1. bare amorphous InGaZnO4, reaction SiH(NMe2)3 → SiH(NMe2)2* + NMe2* (dissociative adsorption), 1.16 nm² cell: RPBE//r2SCAN+rVV10 (remark: not checked against measurements; one patch of a glass that a learned potential made) reaction energy (from the separated reactants to the product) 0.29 eV, reaction energy (from the separated reactants to the product, at the best site found) -1.32 eV
2. a-Ga-Zn-O (cation ratio Ga:Zn = 1:2), Zn atom (bonded to 4 O at 1.86 to 2.04 Å), quenched structure 6, no defects: LAK on r2SCAN geometries (remark: such values missed their lab check; a learned potential made the glass) quadrupole coupling C_Q of ⁶⁷Zn -24.0 MHz
3. α-cristobalite SiO2(101) slab bearing 4.9 single silanols (≡Si-OH) per square nanometer of surface, those unreacted O-H bonds that were held in place (4 per cell) around the step Ge-O-H* + Hf(NMe2)4 → Ge-O-Hf(NMe2)3* + HNMe2 (earlier: GeCl4 binds at O-H and loses Cl as HCl, then H2O replaces the grafted group's Cl with OH, releasing HCl (three times)), cell covering 1.6 square nanometres: finite-field PBEsol (remark: not checked against measurements; the product may have lower forms; each bond is taken as a local mode) summed infrared intensity of their stretches (after the step, field normal to the surface) 20 km/mol
4. amorphous W64B20N16 with one added In atom, largest-void insertion with ionic relaxation, mean of the per-site values: PBEsol on r2SCAN geometries (remark: not checked against measurements; a learned potential made the glass) solution energy (against bulk In) 2.18 eV
5. amorphous indium gallium zinc oxide with an atomic ratio of In:Ga:Zn = 5:1:6, O atom (bonded to 1 In and 3 Zn at 1.93 to 2.20 Å), quenched structure 7, no defects: LAK on r2SCAN geometries (remark: such values missed their lab check; a learned potential made the glass) quadrupole coupling C_Q of ¹⁷O 2.18 MHz
6. single gold adatom on titanium (0001) subjected to 1.5% in-plane biaxial compression: GGA-PBEsol (remark: the same calculation in r2SCAN+rVV10 missed its lab check on metal adatoms; the program warned about an electronic state) adsorption energy from the free atom (negative if bound) -4.708 eV
7. amorphous indium gallium zinc oxide with an atomic ratio of In:Ga:Zn = 2:1:2, Zn atom (neighbours O at 1.98, 2.00 and 2.02 Å; H at 1.65 Å; nearest metal Ga at 2.94 Å; 1.65 Å from the defect) at an O vacancy holding one H (charge +1; as H on metal; the missing O was bonded to 1 Ga and 3 Zn; nearest metals Zn at 2.0 Å, Zn at 2.2 Å, Ga at 2.3 Å, Zn at 2.7 Å and Zn at 3.3 Å): HSE06 ΔSCF on r2SCAN geometries (remark: not checked against measurements; a learned potential made the glass; without the cell's charged background, about 0.2 eV higher per unit of positive charge) core-level Zn 2p binding-energy shift (relative to its element's mean in the defect-free film) 0.11 eV
8. 2H-phase WSe2 (P63/mmc) with 2.08% Cl-for-Se substitution (dopant concentration 6.7×10²⁰ cm⁻³), neutral dopants periodically arranged in the layered bulk, cell fixed to the undoped r2SCAN+rVV10 one, spin-orbit interaction omitted: TASK on r2SCAN+rVV10 geometries (remark: not checked against measurements) Fermi level above the conduction band edge (undoped host with as many electrons in rigid bands) 0.131 eV, density of states at the Fermi level (undoped host with as many electrons in rigid bands) 1.1e+22 per eV per cm³
9. elementary reaction Hhfac* → hfac* + H* at the (100) face of rhodium, Hhfac: hexafluoroacetylacetone (enol), hfac: hexafluoroacetylacetonate: harmonic transition-state theory on optB88-vdW//rev-vdW-DF2 (remark: the same calculation in rev-vdW-DF2 missed its lab check on barriers) log10 of the forward rate constant in s⁻¹ (200 °C) 5.4, log10 of the forward rate constant in s⁻¹ (300 °C) 6.8, log10 of the forward rate constant in s⁻¹ (400 °C) 7.9, log10 of the backward rate constant in s⁻¹ (300 °C, per site at unit coverages) 5.1, log10 of the reaction probability per collision from the gas (300 °C) 0.0
10. Ga3AlP4 in P-43m, F on P's site, an ordered alloy: HSE (remark: a charge may not be stable) lowest stable charge -2 e
11. fragmentation of surface-bound Si3H8 into SiH3SiH2 and SiH3 adsorbates on Si-terminated NbSi2(10-12) after preadsorption of 6.5 × 10¹⁴ Br atoms/cm², 1.53 nm² of surface per periodic cell: harmonic transition-state theory on r2SCAN+rVV10//rev-vdW-DF2 (remark: the same calculation in rev-vdW-DF2 missed its lab check on clean surfaces' barriers; the surface itself rearranges; the layer rearranges into a higher form than its reference, and a lower one may exist; only an estimate, as no saddle converged) log10 of the reaction probability per collision from the gas (300 °C, if the layer doesn't block it) -24.2
12. aluminum nitride, Mg_{Al}-Be_{Al} complex, charge -1, spin 1/2, about Cs symmetry, nucleus: Al with 4 N at 1.87 to 1.92 Å, 2.79 Å from the atom with the most spin: HSE (remark: the isotropic part lacks core polarization) isotropic ²⁷Al hyperfine coupling a 2.92 MHz, axial ²⁷Al hyperfine coupling b (A∥ = a + 2b) 0.36 MHz
13. third transition state in the aqueous cleavage of the Si-N bond of Si(NH2)F2-NHSiH3 (a cluster model of silicon nitride) by HF2⁻ with NH4⁺, 3 further explicit waters, etchant at 1 mol/L, its parts already together, associative path; at this point: Si-O forms: ωB97M-V/SMD//B3LYP-D4 Si-N Wiberg bond order (bond to the leaving group) 0.75, intrinsic atomic orbital charge on the central Si 1.95 e, intrinsic atomic orbital charge on the leaving N -1.21 e, Si-O Wiberg bond order (forming bond) 0.09
14. (0001)-oriented wurtzite-phase ZnO, surface-hydroxylated to 5.6 bridging OH groups/nm², surface Zn atom (bonded to 4 O, and to F of the adsorbate; 1.0 Å below the adsorbate-free surface's top heavy atom) beside reacted NF3 (split into NO (with O from the slab, on O) and 3 × F (on Zn)), 0.92 nm⁻² coverage: HSE06 ΔSCF on r2SCAN+rVV10 geometries (remark: its lab check passed, but had no case like this; the slab has an unscreened polarization field; the slab's own field lowers the top's lines by roughly 0.2 eV against the substrate's; other products may be lower) core-level Zn 2p3/2 binding-energy shift (relative to the substrate's own line) 0.05 eV
15. Ni(iPr-amd)2(ads) → Ni(CH3CH(CH3)NC(CH3)NC(CH3)CH3)(iPr-amd)(ads) + H(ads) on CH3-precovered (2.4 per nm²) Al/Ni-terminated NiAl(110), 1.64 nm² cell, iPr-amd: N,N'-diisopropylacetamidinate: harmonic transition-state theory on optB88-vdW//rev-vdW-DF2 (remark: the same calculation in rev-vdW-DF2 missed its lab check on clean surfaces' barriers; the barrier may be far too high, as the path may not begin at the reactant's lowest pose; the surface itself rearranges; any barrier to entering the layer is left out; may be too fast, as any rise to the separated fragments isn't counted) log10 of the reaction probability per collision from the gas (300 °C, if the layer doesn't block it) 0.0
16. amorphous indium gallium zinc oxide with an atomic ratio of In:Ga:Zn = 2:1:3, Zn atom (bonded to 5 O at 2.00 to 2.17 Å), quenched structure 6, no defects: r2SCAN with semicore states (remark: such values missed their lab check; a learned potential made the glass) quadrupole coupling C_Q of ⁶⁷Zn 11.9 MHz
17. zinc-blende InP in F-43m, Mg on In's site next to a vacancy of P, charge +1, spin 1/2, about C3v symmetry, nucleus: P with 4 In at 2.55 to 2.56 Å, 6.29 Å from the atom with the most spin, mean of 3 alike: r2SCAN on HSE06 geometries (remark: this charge is never the stable one; the isotropic part lacks core polarization) isotropic ³¹P hyperfine coupling a 13.1 MHz, axial ³¹P hyperfine coupling b (A∥ = a + 2b) 3.12 MHz
18. gaseous Ge(O)H, name: hydridooxogermanium: G0W0@ωB97X-D3(BJ)//ωB97X-D3(BJ) (remark: not checked against measurements) binding energy of occupied level 1 (counted from the highest, with levels of like energy grouped) 9.9 eV, binding energy of occupied level 2 (counted from the highest, with levels of like energy grouped) 10.8 eV, binding energy of occupied level 3 (counted from the highest, with levels of like energy grouped) 11.3 eV, binding energy of occupied level 4 (counted from the highest, with levels of like energy grouped) 11.8 eV, binding energy of occupied level 5 (counted from the highest, with levels of like energy grouped) 12.3 eV, binding energy of occupied level 6 (counted from the highest, with levels of like energy grouped) 13.4 eV
19. interstitial F in amorphous In-Ga-Zn oxide (In:Ga:Zn = 1:4:1), mean over sites: DD-PBE0 (remark: a learned potential made the glass; not checked against measurements; a lower hop is often missed; one hop doesn't show how mobile it is) lowest single-hop barrier (charge -1, F moves to another place) 1.13 eV
20. 2H-MoSe2 (P63/mmc) with Fe on 4.17% of the Mo sites (6.7×10²⁰ cm⁻³), bulk layered crystal, periodic array of neutral dopants, at the undoped r2SCAN+rVV10 lattice, site symmetry mm2, no spin-orbit coupling: TASK on r2SCAN+rVV10 geometries (remark: not checked against measurements; another form is close in energy, and other methods may prefer it) calculated mean energy of the majority-spin Fe d level in the gap (above the valence band edge) 0.50 eV, calculated bottom of the majority-spin Fe d level in the gap (above the valence band edge) 0.44 eV, calculated top of the majority-spin Fe d level in the gap (above the valence band edge) 0.57 eV, filling of the majority-spin Fe d level in the gap 0.0 %, share on Fe of the majority-spin Fe d level in the gap 30 %
21. hafnium in P63/mmc, tensile axis ∥ [2-1-10], all other σ_ij = 0: r²SCAN shortest Hf-Hf distance (among the unstrained crystal's neighbours, at the highest stress) 3.1 Å, longest Hf-Hf distance (among the unstrained crystal's neighbours, at the highest stress) 3.42 Å
22. adsorbate-free (111) surface of CoSi2 with Si/Co/Si as its top three atomic layers, surface Si atom (bonded to 2 Co, and to O and Cl of the adsorbate; 0.7 Å above the adsorbate-free surface's top heavy atom) beside reacted MoOCl4 (split into Cl2MoO (on Co and Si), Cl (on Si) and Cl (on Co and Si)), 0.91 nm⁻² coverage: PBEsol ΔSCF on r2SCAN+rVV10 geometries (remark: its lab check passed, but had no case like this; other products may be lower) core-level Si 2p3/2 binding energy (from the Fermi level, calibrated to one measured line) 100.26 eV, core-level Si 2p3/2 binding-energy shift (relative to the substrate's own line) 0.69 eV
23. reaction Ni(CH2CHCH2)(Cp)* + H* → Ni(CH2CHCH2)* + CpH* on Ni/Si-terminated NiSi(010) (axes b < a < c): optB88-vdW//rev-vdW-DF2 (remark: this method puts whole depositions too far uphill) reaction energy (each species adsorbed separately) -1.80 eV
24. wurtzite-type ZnO(0001) capacitor with C-terminated TiC(111) electrodes at zero bias, t_FE = 8 cation layers, TiC (rock salt) strained to the FE, abrupt interfaces, single domain: r2SCAN+rVV10 (remark: the same calculation in HSE06 missed its lab check; the electrode is strained by up to 5.7%; an electrode reconstructed; sensitive to the k-mesh; a band edge is near the Fermi level in r2SCAN+rVV10, so carriers may spill into the film) electron barrier (interface that the polarization points away from) -1.20 eV, electron barrier (interface that the polarization points toward) -0.34 eV, hole barrier (interface that the polarization points away from) 2.39 eV, hole barrier (interface that the polarization points toward) 1.53 eV
25. (In, Gd)-codoped w-AlN with In on 12.5% and Gd on 12.5% of cation sites, stress-free, one Al36In6Gd6N48 SQS, homogeneous ferroelectric reversal along the path through the layered-hexagonal nonpolar reference: r²SCAN (remark: the same calculation in r2SCAN+rVV10 missed its lab check; real films switch at far lower fields) intrinsic coercive field from the path's steepest slope (forward) 31.4 MV/cm, intrinsic coercive field from the path's steepest slope (backward) 31.3 MV/cm
26. Si dangling bond with one back bond each to Ge, O and Si near the SiO2/Si0.5Ge0.5(001) interface (Si0.5Ge0.5 strained to Si), 0.7 Å into the Si0.5Ge0.5 from interface 2, total charge 0, reaction: Si• + H2O → Si-OH + H: HSE06 + transition-state theory with a kT/h prefactor (remark: one path at one site in one model; the bonds that change differ from those named; the released atom ends up bonded, not free; only one step of a longer route, starting from an intermediate; not checked against measurements) log10 of the zero-point-corrected reverse rate per second (at 125 °C) 4.2, log10 of the zero-point-corrected reverse rate per second (at 400 °C) 8.0
27. insertion channel of the gas-phase SiHCl + RhCl(CO)2 reaction leading to Rh(SiHCl2)(CO)2: PBE0-D3(BJ)//ωB97X-D3(BJ) (remark: the same calculation in ωB97M-V missed its lab check on transition metals' reaction enthalpies; an atom bridges the metal and another atom in the product) reaction enthalpy at 298 K -280.4 kJ/mol
28. Si(100)-(2×1), with one H on each dimer atom, then modified (added HF: 3.4 per nm²), recoil ejection of F from the surface, kick along the outward normal to the F atom, which has 1 F-Si bond to the surface and is outermost, 1.18 nm² cell at 0 K: r²SCAN (remark: Bader's method divides the host's own bonds unreliably) mean Bader charge of the Si bonded to it (before the kick) 2.15 e
29. tetragonal (P42/nmc) Hf0.25Zr0.75O2 with Si on 3.12% of the cation sites, stress-free, one quasi-random Zr24Hf7SiO64 cell: r2SCAN+rVV10 mean Bader charge of Si 3.30 e, mean Bader charge of Zr 2.70 e, mean Bader charge of Hf 2.74 e, mean Bader charge of O -1.36 e
30. sapphire (alumina), N_{O}-Ge_{Al} complex, most favourable atomic arrangement for each defect charge: r²SCAN (remark: not checked against measurements) transition level above valence band (+1/0) 1.26 eV, pressure coefficient of the transition level's height above the valence band (+1/0) -3 meV/GPa, pressure coefficient of the transition level's depth below the conduction band (+1/0) 53 meV/GPa
31. amorphous Ga-Zn oxide (Ga:Zn = 5:1), Ga atom (bonded to 4 O; to 5 O without the defect; 3.11 Å from the defect) at interstitial H (charge -1; as a hydroxyl; nearest metals Ga at 2.4 Å, Ga at 2.5 Å, Ga at 2.6 Å, Ga at 3.1 Å and Ga at 3.2 Å): LAK on r2SCAN geometries (remark: such values missed their lab check; a learned potential made the glass; metals trap two of the electrons; includes a lasting rearrangement of the glass; the sign means little, as η is near 1) quadrupole coupling C_Q of ⁷¹Ga 23.0 MHz
32. amorphous indium gallium zinc oxide with an atomic ratio of In:Ga:Zn = 1:2:1, O atom (bonded to 1 In and 2 Ga; 3.89 Å from the defect) at interstitial H (charge +1; as a hydroxyl; nearest metals Zn at 2.2 Å, Zn at 2.6 Å, Ga at 2.7 Å, Ga at 2.8 Å and In at 2.9 Å): HSE06 on r2SCAN geometries (remark: such values missed their lab check; a learned potential made the glass) quadrupole coupling C_Q of ¹⁷O 6.29 MHz